Simulation summary

Q: What does HSE06 give for BiMn2Cl (#187) (remark: doubtful: the gap is so narrow that the bands may be crossed or inverted)?
A: The computed band gap is 0.07 eV.

Task: estimate the PBE+D3(BJ) result for MoWS2Se2 (#187) (-1% biaxial strain in the (0001) plane).
Answer: energy relative to the unstrained cell 3.081 meV/atom and mean in-plane stress, positive in tension -2.705 GPa

Q: What does PET-OMAD-S+D3(BJ) (machine-learned potential) give for chalcopyrite MgSiN2 (I-42d) (+3% uniaxial strain along [110])?
A: The volume is 10.4 Å³/atom.

Q: What does SCAN give for InBAsSb (#25)?
A: The density of states within about 0.2 eV of the Fermi level is 0.448 states/eV per atom and the mean Fermi velocity is 6.985 10⁵ m/s.